Calculated properties

According to r²SCAN+rVV10 with HSE06 band edges, F-43m InP(110) on Pnma Sb2Se3(100) has a VBO (InP relative to Sb₂Se₃) of 0.68 eV and a CBO (InP relative to Sb₂Se₃) of 0.72 eV.